InCu2Mg (P63/mmc), Ni on the Cu site, 1/12 substitution
functional: r²SCAN+rVV10
substitution energy: -0.05 eV

Co4GaAl3 (Pmmm), Fe substituting for Al (site 2 of 2), 1 in 12
functional: DFT (PBEsol)
substitution energy: 1.39 eV

Al6As5Sb (P-4m2), Be on the Al site (site 3 of 3), 1/12 substitution
functional: optB86b-vdW
remark: doubtful: it includes the strain energy of another functional's geometry
substitution energy: 0.75 eV

Pt2Nb (Immm), Na on the Nb site, 1/9 substitution
functional: PET-MAD-S 1.6 (machine-learned potential)
substitution energy: 2.50 eV

orthorhombic LaGaO3 (Pnma), Ti substituting for La, 1 in 8
functional: r²SCAN+D3(BJ)-ATM
remark: doubtful: it includes the strain energy of another functional's geometry
substitution energy: 4.09 eV

Mg2PdO4 (Imma), Li substituting for Mg (6-fold site), 1 in 16
functional: r²SCAN+D3(BJ)
substitution energy: 3.77 eV

ramsdellite TiO2 (Pnma), Te on the Ti site, 1/16 substitution
functional: r2SCAN meta-GGA
substitution energy: 7.79 eV

Ta10Ge5Si (F222), vanadium on the Ta site (4-fold site), 1/20 substitution
functional: r2SCAN meta-GGA
substitution energy: -0.21 eV